According to HSE06, a substitutional molybdenum impurity (Mo$_{\mathrm{Ge}}$) in germanium (Ge) (at the measured lattice, charge 0, spin 1, about Td symmetry, nucleus: Mo with 4 Ge at 2.48 to 2.49 Å, part of the defect and with the most spin) (remark: transition-metal guests' couplings missed their lab check; the orbital term is left out, and may be large) has an isotropic ⁹⁵Mo hyperfine coupling a of 38.3 MHz and a molybdenum-95 axial hyperfine coupling b (A∥ = a + 2b) of 0.00 MHz.

At the r2SCAN level, a Ga atom (bonded to 4 O; 3.70 Å from the defect) at an O vacancy holding two H (charge 0; as two H on metals; the missing O was bonded to 1 In and 2 Ga; nearest metals Ga at 1.6 Å, Ga at 2.1 Å, In at 2.4 Å, Ga at 3.2 Å and Ga at 3.6 Å) in amorphous ternary oxide containing indium and gallium in a mole ratio of 1 to 5 (remark: not checked against measurements; a learned potential made the glass; with the core hole its sign may differ) shows a Ga 1s binding energy shift without final-state effects, relative to the Ga average in the defect-free film of -0.25 eV and a Ga 1s binding energy shift without final-state effects, relative to the same atom in the absence of the defect of 0.04 eV.

According to ωB97M-V/SMD//B3LYP-D4, the second intermediate state on the reaction path for Si–O bond rupture by H$_3$PO$_4$ in water-solvated Si(OH)F$_2$-OSiH$_3$ (cluster model for SiO$_2$) (6 further explicit waters, etchant at 1 mol/L, associative path; at this point: adduct) has a Wiberg bond order between the central Si and the leaving O of 0.38, an IAO partial charge of the central Si of 1.98 e and a leaving O atom charge (IAO) of -0.86 e.

According to HSE06, a Si vacancy near the interface of SiO2 on Si0.75Ge0.25(001) strained to Si (5.0 Å into the Si0.75Ge0.25 from interface 1, at a site bonded to 1 Ge + 3 Si) (remark: one site in one model; not converged with the cell's size; this method missed its lab check) has an E$_t$ − E$_v$ (-1/-2), Si$_{0.75}$Ge$_{0.25}$ of 0.73 eV, a distance below the Si$_{0.75}$Ge$_{0.25}$ CBM of the Fermi level at which charge states -1 and -2 have equal formation energy of 0.18 eV, a defect level (-1/-2) above E$_V$ of a-SiO$_2$ of 4.46 eV and a CTL (-1/-2) depth below the a-SiO$_2$ CBM of 3.01 eV.

At the RPBE ΔSCF on r2SCAN+rVV10 geometries level, an N atom (in C10H31N5Ta, which has no bond to the surface; bonded to H, 2 C and Ta) of reacted Ta(NMe2)5 (turned into C10H31N5Ta (with H from the slab, with no bond to the surface)) on Ru(0001) with 1 ML of H in fcc sites (surface concentration Γ = 0.99 nm⁻²) (remark: not checked against measurements; other products may be lower; the hole is probably overscreened in this small cell; a charge-transfer final state, so the main line may lie higher) shows a core-level N 1s binding-energy shift (relative to N bonded to 2 C and Ta in gaseous Ta(NMe2)5, a mean over 5 such atoms, after adding the adsorbate-free surface's work function) of 2.79 eV.

According to PBE0-D3(BJ)//ωB97X-D3(BJ), the protonolysis reaction W(CH$_3$)$_6$(g) + HCOOH(g) → W(HCOO)(CH$_3$)$_5$(g) + CH$_4$(g) (remark: the same calculation in ωB97M-V missed its lab check on transition metals' reaction enthalpies) has a heat of reaction ΔH at 298 K of -138.8 kJ mol⁻¹.

At the r2SCAN on r2SCAN+rVV10 geometries level, γ-InSe in space group R3m with Br on 2% of its Se sites, N(Br) = 3.4×10²⁰ cm⁻³ (bulk layered crystal, neutral dopants (q = 0) in a periodic array, site coordinated by 3 In in the higher-z half of its layer, cell vectors fixed at the undoped r2SCAN+rVV10 lattice, site symmetry 3m, no spin-orbit interaction) (remark: the same calculation in HSE06 missed its lab check; another form is close in energy, and other methods may prefer it) shows a Burstein–Moss shift of the undoped host at the same electron concentration in the rigid-band approximation of 0.831 eV, a rigid-band electron optical effective mass of the undoped host at equal carrier density of 0.314 m_e and an unscreened plasma energy of the undoped host in the rigid-band approximation at the same electron concentration of 1.22 eV.

At the PBEsol level, nickel monoaluminide (NiAl) [Pm$\bar{3}$m] (under (110)[1$\bar{1}$0] shear, all other stress components relaxed) shows a shear stress (true) at 42% applied shear strain of 15.8 GPa and a shear stress (true) at 45.5% applied shear strain of 18.0 GPa.